| Formula | Case | Functional | Remark | Result |
|---|---|---|---|---|
| amorphous In-Ga-Zn-O (In:Ga:Zn = 2:1:1) | O atom (bonded to 1 In, 1 Ga and 1 Zn; 2.49 Å from the defect) at interstitial H (charge -1; as a hydroxyl; nearest metals Ga at 2.4 Å, In at 2.5 Å, Ga at 2.7 Å, Zn at 2.7 Å and In at 2.7 Å) | HSE06 on r²SCAN geometries | such values missed their lab check; a learned potential made the glass; metals trap two of the electrons, and in HSE06 such forms are almost never as stable as charge +1; includes a lasting rearrangement of the glass | nuclear quadrupole coupling constant C_Q of ¹⁷O 5.48 MHz |
| amorphous In-Ga oxide (In:Ga = 1:2) | O atom (bonded to 2 In and 1 Ga; 3.32 Å from the defect) at an O vacancy holding one H (charge +1; as H on metal; the missing O was bonded to 3 Ga; nearest metals Ga at 1.9 Å, Ga at 1.9 Å, Ga at 2.6 Å, In at 3.2 Å and Ga at 3.3 Å) | LAK on r²SCAN geometries | such values missed their lab check; a learned potential made the glass | nuclear quadrupole coupling constant C_Q of ¹⁷O 4.48 MHz |
| amorphous In-Ga-O with In:Ga = 1:5 | O atom (of a hydroxyl; neighbours Ga at 2.02 Å (which has 5 O), In at 2.11 Å (5 O); H at 0.979 Å; 0.98 Å from the defect) at interstitial H (charge -1; as a hydroxyl; nearest metals Ga at 2.4 Å, Ga at 2.5 Å, In at 2.6 Å, Ga at 3.0 Å and Ga at 3.1 Å) | LAK on r²SCAN geometries | such values missed their lab check; a learned potential made the glass; metals trap two of the electrons, and in HSE06 such forms are almost never as stable as charge +1 | nuclear quadrupole coupling constant C_Q of ¹⁷O 6.43 MHz; EFG tensor asymmetry 0.70 |
| amorphous Ga-Zn-O with Ga:Zn = 1:1 | O atom (bonded to 2 Ga and 1 Zn; 3.91 Å from the defect) at an O vacancy holding two H (charge +2; as one H on metal and a hydroxyl; the missing O was bonded to 1 Ga and 2 Zn; nearest metals Ga at 1.7 Å, Zn at 2.1 Å, Zn at 2.1 Å, Zn at 2.9 Å and Zn at 3.8 Å) | LAK on r²SCAN geometries | such values missed their lab check; a learned potential made the glass | nuclear quadrupole coupling constant C_Q of ¹⁷O 4.96 MHz |
| amorphous In-Ga-Zn-O (In:Ga:Zn = 1:2:1) | O atom (bonded to 1 In, 1 Ga and 1 Zn; 3.75 Å from the defect) at interstitial H (charge -1; as a hydroxyl; nearest metals Zn at 2.2 Å, Ga at 2.2 Å, In at 2.7 Å, Zn at 2.8 Å and Ga at 3.1 Å) | LAK on r²SCAN geometries | such values missed their lab check; a learned potential made the glass; metals trap two of the electrons, and in HSE06 such forms are almost never as stable as charge +1 | nuclear quadrupole coupling constant C_Q of ¹⁷O 3.81 MHz |
| amorphous Ga-Zn oxide (Ga:Zn = 2:1) | O atom (bonded to 2 Ga and 1 Zn at 1.85 to 1.88 Å) (the lower in coupling of 2 such), defect-free, quenched sample 8 | LAK on r²SCAN geometries | such values missed their lab check; a learned potential made the glass | nuclear quadrupole coupling constant C_Q of ¹⁷O 4.24 MHz |
| amorphous In-Zn-O with In:Zn = 2:1 | O atom (bonded to 3 In and 1 Zn; 3.48 Å from the defect) at interstitial H (charge -1; as a hydroxyl; nearest metals In at 2.5 Å, Zn at 2.5 Å, In at 2.6 Å, In at 2.7 Å and In at 3.0 Å) | LAK on r²SCAN geometries | such values missed their lab check; a learned potential made the glass; it may ionize in a larger cell; metals trap two of the electrons, and in HSE06 such forms are almost never as stable as charge +1; the sign means little, as η is near 1 | nuclear quadrupole coupling constant C_Q of ¹⁷O -2.62 MHz |
| amorphous In-Ga-O with In:Ga = 2:1 | O atom (bonded to 1 In and 2 Ga at 1.83 to 2.16 Å), melt-quench model no. 7, without defects | r²SCAN with semicore states | such values missed their lab check; a learned potential made the glass | nuclear quadrupole coupling constant C_Q of ¹⁷O 2.23 MHz |
| amorphous In-Ga oxide (In:Ga = 1:1) | O atom (bonded to 2 In and 1 Ga; 3.19 Å from the defect) at interstitial H (charge -1; as H on metal; nearest metals Ga at 1.7 Å, In at 1.8 Å, Ga at 2.7 Å, In at 3.1 Å and Ga at 3.3 Å) | r2SCAN | such values missed their lab check; a learned potential made the glass; usually not the lowest form at this charge; includes a lasting rearrangement of the glass | nuclear quadrupole coupling constant C_Q of ¹⁷O 5.07 MHz; EFG tensor asymmetry 0.38 |
| amorphous In-Ga-Zn oxide (In:Ga:Zn = 2:3:1) | O atom (bonded to 2 In and 2 Ga; to 1 In and 2 Ga without the defect; 3.79 Å from the defect) at an O vacancy holding one H (charge -1; as H on metal; the missing O was bonded to 1 In and 2 Ga; nearest metals Ga at 1.7 Å, In at 1.8 Å, Ga at 2.1 Å, Ga at 3.0 Å and Ga at 3.5 Å) | LAK on r²SCAN geometries | such values missed their lab check; a learned potential made the glass; the structure isn't a minimum in HSE06; metals trap two of the electrons, and in HSE06 such forms are almost never as stable as charge +1; includes a lasting rearrangement of the glass | nuclear quadrupole coupling constant C_Q of ¹⁷O 4.60 MHz |
| amorphous Ga-Zn-O with Ga:Zn = 1:5 | O atom (bonded to 4 Zn at 1.94 to 1.99 Å), melt-quench model no. 7, without defects | LAK on r²SCAN geometries | such values missed their lab check; a learned potential made the glass | nuclear quadrupole coupling constant C_Q of ¹⁷O 2.06 MHz |
| amorphous Ga-Zn oxide (Ga:Zn = 5:1) | O atom (bonded to 2 Ga and 1 Zn; 3.37 Å from the defect) at an O vacancy (charge +2; the missing O was bonded to 3 Ga; nearest metals Ga at 2.0 Å, Ga at 2.2 Å, Ga at 2.2 Å, Ga at 3.1 Å and Ga at 3.6 Å) | LAK on r²SCAN geometries | such values missed their lab check; a learned potential made the glass | nuclear quadrupole coupling constant C_Q of ¹⁷O 4.78 MHz |